First-principles data

Formula; Space group; Case; Method; Remark; Result
alpha-Al2O3; R-3c; Ga on Al's site next to a vacancy of O, charge 0, atom: O with 3 Al at 1.83 to 1.93 Å and 1 Ga at 2.17 Å, 2.2 Å from the defect; DFT (r2SCAN); -; "Bader charge of O (ground state) -1.62 e; change in the Bader charge of O (from the perfect crystal) 0.06 e"
hydroxylated monoclinic HfO2(001), with 7.6 bridging OH per nm²; -; "surface O atom (bonded to 2 Hf, and to Hf of the adsorbate; 0.1 Å below the adsorbate-free surface's top heavy atom) beside reacted Hf(NMe2)4 (turned into C8H25HfN4 (with H from the slab, on Hf and O)), coverage 0.95 per nm²"; r2SCAN on r2SCAN+rVV10 geometries; other products may be lower; "Bader charge of O (ground state) -1.30 e; Bader charge of O (with the core hole, counting its charge) -0.79 e"
alpha-quartz silicon(IV) oxide; #154; Bi dopant on a Si site (Bi_Si), charge +1, atom: O with 1 Si at 1.67 Å and 1 Bi at 1.97 Å, 2.0 Å from the defect; DFT (r2SCAN); -; Bader charge of O (ground state) -1.25 e